{"formula": "amorphous Si₃N₄ with areal densities of 4.3 × 10¹⁴ NH₂/cm² and 4.3 × 10¹⁴ NH/cm²", "case": "B atom (in B2H6; bonded to 4 H) of reacted B2H6 (rearranged), coverage 0.86 × 10¹⁴ cm⁻²", "xc": "r2SCAN ΔSCF on r2SCAN+rVV10 geometries", "remark": "not checked against measurements; one small patch, and a learned potential made the glass; the surface is metastable, as it has a lower form; other products may be lower", "B 1s core-electron binding energy shift (ΔCEBE) relative to B bound to 4 H and B in an isolated B₂H₆ molecule [eV]": -4.47, "initial-state B 1s binding energy shift with respect to B bound to 4 H and another B in gaseous B₂H₆ [eV]": -2.85, "final-state contribution to the B 1s core-level shift relative to B bonded to 4 H and B in gas-phase B₂H₆ [eV]": -1.62}
{"formula": "cubic BAs", "sg": "F-43m", "case": "Sn on B's site, charge +1, atom: B with 4 As at 2.05 to 2.08 Å, 3.5 Å from the defect", "xc": "PBEsol ΔSCF on r2SCAN geometries", "remark": "such values missed their lab check, which had only other elements", "ΔEB(B 1s) relative to the perfect crystal [eV]": 0.44}
{"formula": "4H-SiC", "sg": "P6₃mc, No. 186", "case": "(B_{C} + O_{C}) complex, 4H polytype, charge -1, on the C site with 4 Si at 1.89 Å, atom: B with 4 Si at 1.92 to 1.99 Å, part of the defect", "xc": "r2SCAN ΔSCF", "remark": "such values missed their lab check, which had only other elements", "B 1s core-level binding energy shift relative to substitutional B on the Si site in charge state -1 [eV]": -3.56, "initial-state component of the B 1s XPS chemical shift, referenced to boron substituting for silicon in the -1 charge state [eV]": -3.26, "final-state relaxation contribution to the B 1s BE shift (reference: B on the Si sublattice at charge -1) [eV]": -0.30}
{"formula": "BN", "sg": "F-43m, No. 216", "case": "(Si_{B} + Hᵢ) complex, charge 0, atom: B with 4 N at 1.57 to 1.60 Å, 1.6 Å from the defect", "xc": "PBEsol ΔSCF on r2SCAN geometries", "remark": "such values missed their lab check, which had only other elements", "ΔEB(B 1s) relative to the perfect crystal [eV]": 0.24}